Simulation summary

* BiSbTe3 (R3m), ε_[1-100] = -0.75%, uniaxial: PBE+D3(BJ) a-axis length 4.308 Å, cell parameter along the c axis 30.14 Å, density 7.304 g/cm³, mean NN distance 3.058 Å, d_min(Sb–first shell) 3.007 Å, largest Sb–ligand distance in the first coordination shell 3.159 Å
* ordered Zr0.25Ti0.75O2 (C222), ε_[001] = -0.8%, uniaxial: PBE a-axis length 5.467 Å, unit-cell parameter b 10.04 Å, cell parameter along the c axis 5.412 Å, density 4.056 g/cm³, mean NN distance 1.954 Å, d_min(Ti–first shell) 1.926 Å
* GaP (R-3m), under 12 GPa: LDA a-axis length 3.654 Å, cell parameter along the c axis 18.28 Å, density 4.748 g/cm³, mean NN distance 2.199 Å; vs experiment: GaP (zincblende, F-43m) at ambient pressure: density = 4.13 g/cm³ (300 K)
* Cu3Mn (Pmmm), +1.5% biaxial strain parallel to (001): PBEsol a-axis length 2.543 Å, unit-cell parameter b 3.731 Å, cell parameter along the c axis 5.063 Å, density 8.491 g/cm³, mean NN distance 2.513 Å, d_min(Mn–first shell) 2.531 Å